DFT results

Compound & Symmetry & Case & Functional & Remark & Result \\
\hline
H at an interstitial site near the interface between the WS₂ monolayer and its amorphous HfO₂ overlayer & - & 0.4 Å into the monolayer WS2 from interface 2, bonded to 1 O at charge +1, bonded to 1 Hf at charge -1 & r2SCAN+rVV10 & one site in one model; one charge is only metastable; the same calculation in HSE06 missed its lab check & transition level above valence band of monolayer WS2 (+1/0) 4.32 eV; transition level above valence band of monolayer WS2 (+1/-1) 2.30 eV \\
clean (0001) surface of ruthenium & - & band of the umbrella of CH3 bonded to three Ru (one mode per cell) at the reacting site after the step OMe* → O* + CH3* (earlier: OMe is adsorbed alone), 1.0 nm² cell & r2SCAN+rVV10 & such values missed their lab check in r2SCAN+rVV10; the product may have lower forms & harmonic wavenumber 1190 cm-1; harmonic wavenumber with D in place of H 893 cm-1 \\
amorphous In-Ga-Zn oxide (In:Ga:Zn = 3:2:1) & - & O atom (bonded to 4 In; 3.63 Å from the defect) at an O vacancy (charge 0; the missing O was bonded to 3 In and 1 Zn; nearest metals In at 1.9 Å, Zn at 1.9 Å, In at 2.1 Å, In at 3.2 Å and Zn at 3.5 Å) & DFT (r2SCAN) & such values missed their lab check; a learned potential made the glass; it may ionize in a larger cell & quadrupole coupling C_Q of ¹⁷O 2.45 MHz; field-gradient asymmetry η 0.48 \\
Ga-Zn-O in the amorphous phase (Ga:Zn at. ratio 2:1) & - & Ga atom (with a share of the trapped electrons; neighbours O at 1.86, 1.88 and 1.96 Å; nearest metal Ga at 2.46 Å; 1.48 Å from the defect) at an O vacancy (charge 0; the missing O was bonded to 3 Ga; nearest metals Ga at 1.5 Å, Ga at 1.9 Å, Ga at 2.2 Å, Ga at 3.1 Å and Zn at 3.4 Å) & LAK ΔSCF on r2SCAN geometries & not checked against measurements; a learned potential made the glass; includes a lasting rearrangement of the glass & core-level Ga 2p binding-energy shift (relative to its element's mean in the defect-free film) -0.40 eV \\
MnCl₂(101̄4) & - & reaction Mn(THF)* + 2 Cl* → Mn vacancy + MnCl2(THF)(g) at a top Mn atom (originally bonded to 5 Cl), 1.58 nm² cell & r2SCAN+rVV10 & not checked against measurements & desorption energy of the etch product 2.81 eV \\
(110) face of bare tungsten & - & ordered monolayer of the thiol C6HF5S (R-SH → RS* + ½ H2, R = pentafluorophenyl), 3.54 molecules per nm², 2 per cell & optB88-vdW on rev-vdW-DF2 geometries & this kind of calculation missed its lab check; such changes were mostly too negative; noisy by about 0.05 eV; a packing with broken molecules is lower, so the layer may not last & change in work function on coating 0.05 eV \\
initially bare Rh(111), after adsorbing 5.4 N per nm² & - & reaction 1/2 N2(g) → N(surface), 0.75 nm² cell & r2SCAN+rVV10 & this method missed its lab check; r2SCAN+rVV10's magnetism here may be an artefact & mean reaction energy (from zero up to this coverage) -0.45 eV; mean reaction energy (from 4.0 per nm² up to this coverage) -0.31 eV \\
reaction Ni(CH2CHCH2)(Cp)* → Ni(CH2CCH2)(Cp)* + H* on Ni-terminated δ-Ni2Si(100) (axes b < a < c) precovered with 22.9 Ni per nm² & - & 1.05 nm² cell & harmonic transition-state theory on optB88-vdW//rev-vdW-DF2 & the same calculation in rev-vdW-DF2 missed its lab check on clean surfaces' barriers; the program warned about an electronic state; may be too fast, as any rise to the separated fragments isn't counted & log10 of the reaction probability per collision from the gas (300 °C) 0.0 \\
gas-phase abstraction Ir(EtCp)(CO)2 + Cl → Ir(cyclo[C(CH2CH2)CHCHCHCH])(CO)2 + HCl & - & - & r2SCAN-D4//ωB97X-D3(BJ) & the same calculation in ωB97M-V missed its lab check on transition metals' reaction enthalpies & reaction enthalpy at 298 K -25.2 kJ/mol \\
MgF₂ (bulk) & P42/mnm & etch reaction MgF2(s) + 2 CH3OH(g) → Mg(OCH3)2(g) + 2 HF(g) & RPBE//r2SCAN+rVV10 & only r2SCAN+rVV10 has a lab check's verdict & overall reaction energy per atom removed 4.48 eV \\
In-Zn-O in the amorphous phase (In:Zn at. ratio 5:1) & - & O atom (bonded to 4 In; 2.91 Å from the defect) at an O vacancy (charge 0; the missing O was bonded to 3 In; nearest metals In at 1.7 Å, In at 1.8 Å, In at 2.1 Å, In at 3.5 Å and In at 3.8 Å) & HSE06 on r2SCAN geometries & such values missed their lab check; a learned potential made the glass; it may ionize in a larger cell & quadrupole coupling C_Q of ¹⁷O 4.85 MHz \\
arsenic vacancy near the interface of (110)-oriented In₀.₅Ga₀.₅As with Al₂O₃ & - & 3.1 Å into the In0.5Ga0.5As from interface 1, the upper (110) face of In0.5Ga0.5As against Al2O3, at a site bonded to 2 Ga + 2 In, Fermi level at the VBM of In0.5Ga0.5As, against grey As & HISS & one site in one model; not checked against measurements & formation energy (charge +3) 1.78 eV; formation energy (charge +2) 1.89 eV \\
clean RuAl(110) slab & - & C atom (bonded to H, 2 C and Ru; C-C 1.50 to 1.51 Å, C-Ru 2.14 Å) of intact adsorbed RuCp2, coverage 1.00 per nm² & r2SCAN on r2SCAN+rVV10 geometries & partly dissociated, with a bond stretched by over 18%; at best metastable, as a reacted form is lower & Bader charge of C (ground state) -0.21 e; Bader charge of C (with the core hole, counting its charge) -1.08 e; adsorbate's gain of Bader electrons with the core hole (which overstates the charge transfer) 0.89 \\
In-Ga-O in the amorphous phase (In:Ga at. ratio 1:5) & - & O atom (bonded to 3 Ga; 2.44 Å from the defect) at an O vacancy holding two H (charge +2; as one H on metal and a hydroxyl; the missing O was bonded to 3 Ga; nearest metals Ga at 1.9 Å, Ga at 2.2 Å, Ga at 2.3 Å, In at 3.5 Å and Ga at 3.7 Å) & DFT (r2SCAN) & such values missed their lab check; a learned potential made the glass & quadrupole coupling C_Q of ¹⁷O 4.66 MHz; field-gradient asymmetry η 0.51 \\
m-zirconia & - & carbon incorporated on the oxygen sublattice paired with titanium incorporated on the zirconium sublattice (C_O–Ti_Zr), charge -1, spin 1/2, on the O site with 4 Zr at a mean 2.21 Å, about C1 symmetry, nucleus: O with 1 Ti at 2.02 Å and 2 Zr at 2.06 to 2.13 Å, 2.74 Å from the atom with the most spin & PBEsol on HSE06 geometries & this charge is never the stable one & isotropic ¹⁷O hyperfine coupling a -5.94 MHz; axial ¹⁷O hyperfine coupling b (A∥ = a + 2b) -2.58 MHz; quadrupole coupling eQVzz/h of ¹⁷O -1.04 MHz; net spin on the atom (in its Voronoi cell) 0.016 electrons \\
Hf(NH₂)₂I₂ + NH₃ → Hf(NH₂)₃I + HI (gas-phase protonolysis) & - & - & PW6B95-D3(BJ)//ωB97X-D3(BJ) & the same calculation in ωB97M-V missed its lab check on transition metals' reaction enthalpies & reaction enthalpy at 298 K 80.8 kJ/mol \\